[DFT-r2SCAN] monoclinic SrGePN3 (space group P2_1): formation energy per atom = -0.74 eV/atom